Simulation summary

1. bare W(110), reaction Hf(NEtMe)4 → Hf(NEtMe)3* + NEtMe* (Hf(NEtMe)4 = tetrakis(ethylmethylamido)hafnium) at a full inhibitor layer of bis(dimethylamino)dimethylsilane (bound by SiMe2(NMe2)2 → SiC4H12N* + C2H6N*; 1.3 per nm²), 1.48 nm² cell, gas at 10 Pa: transition-state theory on r2SCAN+rVV10 (remark: not checked against measurements; an unconfirmed saddle; the inhibitors move aside, over an unknown barrier; the top may be a constrained point on the way into the layer; with estimated vibrations) log10(ν / s⁻¹) of the reaction out of the adsorbed state at 250 °C 9.6, log10 of the surface reaction rate constant relative to the adsorbed state, k in s⁻¹, T = 250 °C -13.9
2. Ru (0001), bare, reaction [C6H15O3Si]* + MoO2Cl2 → Cl* + [C6H15O3Si]MoO2Cl* at a full inhibitor layer of trimethoxy(propyl)silane (bound by Si(nPr)(OMe)3 → SiC6H15O3* + ½ H2; 1.9 per nm²), 1.57 nm² slab cell, gas phase at 10 Pa: transition-state theory on r2SCAN+rVV10 (remark: not checked against measurements; from a constrained structure, not a true saddle; the adsorbed precursor is ionized, so this holds only at about one per cell; the top may be a constrained point on the way into the layer; with estimated vibrations) log10(ν / s⁻¹) of the reaction out of the adsorbed state at 400 °C 12.6, log10 of the surface reaction rate constant relative to the adsorbed state, k in s⁻¹, T = 400 °C 8.3